Computed values

r²SCAN predicts that hexagonal zirconium monoxide (P$\bar{6}$2m) (at a pressure of 15 GPa) has a near-Fermi-level density of states (DOS, window half-width ≈ 0.2 eV) of 0.024 states/eV per atom.